With r²SCAN, we obtain for Ir-193 Mossbauer data on IrNi3 (#139) a quadrupole splitting (QS) at the Ir site of -0.46 mm/s, a V_zz(Ir) of -2.99 ×10²¹ V/m² and an EFG asymmetry parameter η at the Ir site of 0.00.
With r²SCAN, we obtain for Au-197 Mossbauer data on Zn4Au4Ag5 (#87) a quadrupole splitting (QS) at the Au site of 0.43 mm/s, a V_zz(Au) of 4.02 ×10²¹ V/m² and an EFG asymmetry parameter η at the Au site of 0.21.
With r²SCAN, we obtain for Au-197 Mossbauer data on AuRu5Sc6 (#71) a quadrupole splitting (QS) at the Au site of 0.55 mm/s, a V_zz(Au) of 5.14 ×10²¹ V/m² and an EFG asymmetry parameter η at the Au site of 0.25.
Calculations on Au-197 Mossbauer data on BiAu2Sb (#59) with r2SCAN+rVV10 yield a quadrupole splitting (QS) at the Au site of -1.00 mm/s, a V_zz(Au) of -9.28 ×10²¹ V/m² and an EFG asymmetry parameter η at the Au site of 0.26.
With r²SCAN, we obtain for the 197Au Mössbauer spectrum of La4IrAu2 (C2/m) a quadrupole splitting (QS) at the Au site of 2.85 mm/s, a V_zz(Au) of 25.6 ×10²¹ V/m² and an EFG asymmetry parameter η at the Au site of 0.54.
Calculations on the 193Ir Mössbauer spectrum of IrPdGe2 (P21/m) with r²SCAN yield a quadrupole splitting (QS) at the Ir site of 2.01 mm/s, a V_zz(Ir) of 11.5 ×10²¹ V/m² and an EFG asymmetry parameter η at the Ir site of 0.92.
With r²SCAN, we obtain for Ir-193 Mossbauer data on IrO2F (#9) a quadrupole splitting (QS) at the Ir site of 2.72 mm/s, a V_zz(Ir) of 15.5 ×10²¹ V/m² and an EFG asymmetry parameter η at the Ir site of 0.95.
Calculations on Ir-193 Mossbauer data on Sn4PtIrSr2 (#38) with r²SCAN yield a quadrupole splitting (QS) at the Ir site of -1.47 mm/s, a V_zz(Ir) of -9.47 ×10²¹ V/m² and an EFG asymmetry parameter η at the Ir site of 0.23.
Calculations on the 197Au Mössbauer spectrum of Ag2AuTe2 (C2/m) with r2SCAN+rVV10 yield a quadrupole splitting (QS) at the Au site of 2.12 mm/s, a V_zz(Au) of 20.0 ×10²¹ V/m² and an EFG asymmetry parameter η at the Au site of 0.07.
Calculations on the 197Au Mössbauer spectrum of CaYCuAu (Amm2) with r²SCAN yield a quadrupole splitting (QS) at the Au site of 1.76 mm/s, a V_zz(Au) of 16.6 ×10²¹ V/m² and an EFG asymmetry parameter η at the Au site of 0.00.
Calculations on Au-197 Mossbauer data on AuYBaTe2Se (#63) with r2SCAN+rVV10 yield a quadrupole splitting (QS) at the Au site of -0.57 mm/s, a V_zz(Au) of -5.19 ×10²¹ V/m² and an EFG asymmetry parameter η at the Au site of 0.48.
With r²SCAN, we obtain for Ir-193 Mossbauer data on IrRh2Cr (#40) a quadrupole splitting (QS) at the Ir site of 0.50 mm/s, a V_zz(Ir) of 2.97 ×10²¹ V/m² and an EFG asymmetry parameter η at the Ir site of 0.74.
With r2SCAN+rVV10, we obtain for the 193Ir Mössbauer spectrum of IrWTe4 (Cm) a quadrupole splitting (QS) at the Ir site of 1.80 mm/s, a V_zz(Ir) of 11.7 ×10²¹ V/m² and an EFG asymmetry parameter η at the Ir site of 0.06.
With r²SCAN, we obtain for Au-197 Mossbauer data on AlAuCu4 (#12) a quadrupole splitting (QS) at the Au site of 0.73 mm/s, a V_zz(Au) of 6.52 ×10²¹ V/m² and an EFG asymmetry parameter η at the Au site of 0.59.
Calculations on Ir-193 Mossbauer data on IrGaLi4O6 (#5) with r²SCAN yield a quadrupole splitting (QS) at the Ir site of 2.91 mm/s, a V_zz(Ir) of 18.9 ×10²¹ V/m² and an EFG asymmetry parameter η at the Ir site of 0.07.
With r²SCAN, we obtain for Au-197 Mossbauer data on AuGeTeO6 (#15) a quadrupole splitting (QS) at the Au site of 1.50 mm/s, a V_zz(Au) of 12.3 ×10²¹ V/m² and an EFG asymmetry parameter η at the Au site of 0.96.
Calculations on Ir-193 Mossbauer data on IrLa2CaSr (#123) with r²SCAN yield a quadrupole splitting (QS) at the Ir site of -5.73 mm/s, a V_zz(Ir) of -37.2 ×10²¹ V/m² and an EFG asymmetry parameter η at the Ir site of 0.00.
With r²SCAN, we obtain for Au-197 Mossbauer data on AuCu2 (#139) a quadrupole splitting (QS) at the Au site of -0.81 mm/s, a V_zz(Au) of -7.62 ×10²¹ V/m² and an EFG asymmetry parameter η at the Au site of 0.00.
With r²SCAN, we obtain for Au-197 Mossbauer data on Au2ScLa3 (#72) a quadrupole splitting (QS) at the Au site of -1.22 mm/s, a V_zz(Au) of -11.3 ×10²¹ V/m² and an EFG asymmetry parameter η at the Au site of 0.32.
With r²SCAN, we obtain for Au-197 Mossbauer data on AlAu2Mg (#123) a quadrupole splitting (QS) at the Au site of -0.48 mm/s, a V_zz(Au) of -4.52 ×10²¹ V/m² and an EFG asymmetry parameter η at the Au site of 0.08.
Calculations on the 197Au Mössbauer spectrum of FeAu (P4/mmm) with r²SCAN yield a quadrupole splitting (QS) at the Au site of -0.32 mm/s, a V_zz(Au) of -3.06 ×10²¹ V/m² and an EFG asymmetry parameter η at the Au site of 0.00.
Calculations on the 197Au Mössbauer spectrum of LaMgAuGa2 (Imm2) with r²SCAN yield a quadrupole splitting (QS) at the Au site of 1.52 mm/s, a V_zz(Au) of 14.3 ×10²¹ V/m² and an EFG asymmetry parameter η at the Au site of 0.07.
With r²SCAN, we obtain for Au-197 Mossbauer data on AuCoLa2C (#123) a quadrupole splitting (QS) at the Au site of -0.12 mm/s, a V_zz(Au) of -1.11 ×10²¹ V/m² and an EFG asymmetry parameter η at the Au site of 0.00.
Calculations on Ir-193 Mossbauer data on AgIr2Y2 (#71) with r²SCAN yield a quadrupole splitting (QS) at the Ir site of 3.58 mm/s, a V_zz(Ir) of 20.6 ×10²¹ V/m² and an EFG asymmetry parameter η at the Ir site of 0.90.